Calculated properties

According to DD-r²SCAN, the Sc_Hf-Si_Hf complex in orthorhombic hafnium dioxide (space group Pca2_1, #29) (in its lowest form at each charge) (remark: not checked against measurements) has a transition level above valence band (-1/-2) of 5.47 eV, a pressure coefficient of the transition level's height above the valence band (-1/-2) of 41 meV/GPa and a pressure coefficient of the transition level's depth below the conduction band (-1/-2) of -30 meV/GPa.
According to HSE06, the S_Ge-V_Ge complex in diamond-cubic germanium (net spin 0 μB at charge 0 and 1 μB at charge -1) (remark: the spin is unsure; depends on the cell's size) has a transition level above valence band (0/-1) of 0.27 eV and a transition level below conduction band (0/-1) of 0.52 eV.
According to DD-r²SCAN, the N_O-Si_Zr complex in monoclinic zirconium oxide (in its lowest form at each charge) (remark: its two charges lie on unlike sites or axes; not checked against measurements) has a transition level above valence band (+2/-1) of 2.62 eV, a pressure coefficient of the transition level's height above the valence band (+2/-1) of 10 meV/GPa and a pressure coefficient of the transition level's depth below the conduction band (+2/-1) of -8 meV/GPa.
At the DD-RSH-CAM level, Fe on Y's site in YAG (Y3Al5O12) (space group Ia-3d) (remark: less sure for a partly filled d or f shell; the carriers may be the host's own; a charge may not be stable; the host's gap may be too wide; this method missed its lab check) shows a transition level above valence band (+3/+2) of 0.66 eV, a transition level below conduction band (+3/+2) of 7.42 eV, a transition level above valence band (+2/+1) of 1.70 eV and a transition level below conduction band (+2/+1) of 6.37 eV.
At the DD-r²SCAN level, Cu on Al's site in rhombohedral LaAlO3 (space group R-3c) (net spin 1 μB at charge +1 and 2 μB at charge 0) shows a transition level above valence band (+1/0) of 0.36 eV and a transition level below conduction band (+1/0) of 5.88 eV.
At the HSE06 level, Sn_Y in cubic yttrium(III) oxide (on the Y site with 6 O neighbours at a mean 2.28 Å, net spin 1 μB at charge 0 and 0 μB at charge -1) (remark: one charge is never the lowest (negative U)) shows a transition level above valence band (0/-1) of 3.52 eV and a transition level below conduction band (0/-1) of 2.14 eV.
According to r²SCAN+rVV10, free-standing SnO monolayer with Al at the Sn site (remark: such values missed their lab check) has a transition level above valence band (+1/0) of 2.12 eV, a transition level below conduction band (+1/0) of 1.30 eV and a transition level relative to the vacuum level (+1/0) of -3.73 eV.
At the dielectric-dependent range-separated hybrid r²SCAN level, F on S's site in free-standing monolayer SnS (puckered) (remark: one charge is never the lowest in HSE06 (negative U); such values missed their lab check) shows a transition level above valence band (+1/0) of 2.04 eV, a transition level below conduction band (+1/0) of 1.04 eV, a transition level relative to the vacuum level (+1/0) of -3.63 eV, a transition level above valence band (0/-1) of 1.94 eV, a transition level below conduction band (0/-1) of 1.14 eV and a transition level relative to the vacuum level (0/-1) of -3.73 eV.
At the DD-RSH-CAM level, Sn_C in orthorhombic silicon carbodiimide nitride (space group Aea2, #41) (remark: the carriers may be the host's own; a charge may not be stable) shows a transition level above valence band (+3/+2) of 0.77 eV, a transition level below conduction band (+3/+2) of 6.69 eV, a transition level above valence band (+2/+1) of 1.51 eV and a transition level below conduction band (+2/+1) of 5.94 eV.
According to r²SCAN+rVV10 with HSE06 band edges, Au on W's site in 2H-WS2 (space group P63/mmc) (remark: spin-orbit coupling matters here, and is left out; less sure for a partly filled d or f shell) has a transition level above valence band (+1/0) of 0.24 eV.
According to HSE06, Zn on Al's site next to Zn on Al's site in α-Al2O3 (space group R-3c) (in its lowest form at each charge) (remark: its two charges lie on unlike sites or axes; not checked against measurements) has a transition level above valence band (0/-1) of 1.01 eV, a pressure coefficient of the transition level's height above the valence band (0/-1) of -1 meV/GPa and a pressure coefficient of the transition level's depth below the conduction band (0/-1) of 52 meV/GPa.
According to G0W0@r²SCAN + r²SCAN relaxation energies, Zr on Mg's site in MgZn3Se4 (space group P-43m) (an ordered alloy) (remark: less sure for a partly filled d or f shell; the host's gap may be too narrow; not converged with the cell's size; not checked against measurements) has a transition level above valence band (+2/+1) of 1.90 eV.
At the HSE06 level, the Si_C-Si_C complex in 4H-carborundum (in its lowest form at each charge) (remark: its two charges lie on unlike sites or axes; not checked against measurements) shows a transition level above valence band (+1/0) of 1.19 eV, a pressure coefficient of the transition level's height above the valence band (+1/0) of 12 meV/GPa and a pressure coefficient of the transition level's depth below the conduction band (+1/0) of -10 meV/GPa.
According to HSE06, Ag_Sb in stibnite (antimony(III) sulfide) (on the 4c site with 6 S neighbours at a mean 2.84 Å) (remark: a lower state may be missing; less sure for a partly filled d or f shell) has a transition level above valence band (0/-2) of 0.54 eV and a transition level below conduction band (0/-2) of 1.29 eV.
At the DD-RSH-CAM level, Co on Zr's site in HfZrO4 (space group P-1) (an ordered alloy) (remark: less sure for a partly filled d or f shell; this method missed its lab check) shows a transition level above valence band (-1/-2) of 2.76 eV and a transition level below conduction band (-1/-2) of 3.77 eV.
According to DD-r²SCAN, the Li_Ga-F_i complex in α-gallium(III) nitride (net spin 1 μB at charge 0 and 0 μB at charge -1) (remark: the same atoms are lower as another defect) has a transition level above valence band (0/-1) of 1.32 eV and a transition level below conduction band (0/-1) of 2.37 eV.
According to rev-vdW-DF2, Zn on In's site beside a vacancy of Se in free-standing monolayer InSe (remark: such values missed their lab check) has a transition level above valence band (+1/0) of 0.47 eV, a transition level below conduction band (+1/0) of 0.99 eV, a transition level relative to the vacuum level (+1/0) of -5.69 eV, a transition level above valence band (0/-1) of 0.90 eV, a transition level below conduction band (0/-1) of 0.57 eV and a transition level relative to the vacuum level (0/-1) of -5.26 eV.
According to HSE06, the Hf_Ga-N_O complex in β-gallia (space group C2/m, #12) (in its lowest form at each charge) (remark: the pair may not be bound; its two charges lie on unlike sites or axes; not checked against measurements) has a transition level above valence band (+1/0) of 1.70 eV, a pressure coefficient of the transition level's height above the valence band (+1/0) of 2 meV/GPa and a pressure coefficient of the transition level's depth below the conduction band (+1/0) of 44 meV/GPa.
At the PBEsol on r²SCAN geometries level, an extra Ge atom in amorphous La2O3 (mean over cells' lowest sites) (remark: not checked against measurements; a learned potential made the glass; this method may prefer other sites) shows a transition level above valence band (+4/+2) of 1.35 eV.
According to HSE06, Rh_Ga in zinc-blende gallium(III) phosphide (in its lowest form at each charge) (remark: the spin is unsure; not checked against measurements) has a transition level above valence band (+1/0) of 0.51 eV, a pressure coefficient of the transition level's height above the valence band (+1/0) of -16 meV/GPa and a pressure coefficient of the transition level's depth below the conduction band (+1/0) of -4 meV/GPa.
At the DD-r²SCAN level, Co_Ti in anatase (titania) (net spin 3 μB at charge +2 and 2 μB at charge +1, in a metastable form at charge +1) (remark: the same atoms are lower as another defect; the spin is unsure; the host itself traps this carrier about as well) shows a transition level above valence band (+2/+1) of 1.07 eV and a transition level below conduction band (+2/+1) of 2.90 eV.
At the DD-r²SCAN level, O_i in hexagonal lanthanum(III) oxide (space group P-3m1, #164) (net spin 0 μB at charge 0 and 1 μB at charge -1, in a metastable form at charge -1) (remark: one charge is never the lowest (negative U); the host itself traps this carrier about as well) shows a transition level above valence band (0/-1) of 5.48 eV and a transition level below conduction band (0/-1) of 0.56 eV.
According to DD-RSH-CAM, N_i in cubic AlGa3P4 (space group P-43m, #215) (an ordered alloy) (remark: a lower state may be missing; a charge may not be stable; this method missed its lab check) has a transition level above valence band (+2/+1) of 0.21 eV, a transition level below conduction band (+2/+1) of 2.17 eV, a transition level above valence band (+1/0) of 0.41 eV and a transition level below conduction band (+1/0) of 1.97 eV.
At the HSE06 level, N_O in zircon-type hafnium orthosilicate (net spin 2 μB at charge +3 and 1 μB at charge +2, in a metastable form at charge +2) (remark: one charge is never the lowest (negative U); the same atoms are lower as another defect; the spin is unsure) shows a transition level above valence band (+3/+2) of 1.61 eV and a transition level below conduction band (+3/+2) of 5.64 eV.